First-principles data

otherwise clean Si(001)-2×1, with its top layer of Ge, reaction AsH* → As* + H* (decomposition of an adsorbed fragment; the group's H moves to a surface Ge atom that is two bonds from its site) bridging the two atoms of one dimer (Ge and Ge), periodic cell with a 2.36 nm² cross section by r2SCAN+rVV10 => H-Ge distance at the transition state (a bond that the reaction forms) 1.69 Å, As-H distance at the transition state (a bond that the reaction breaks) 2.26 Å, lower bound on the transition state's imaginary frequency 591 cm-1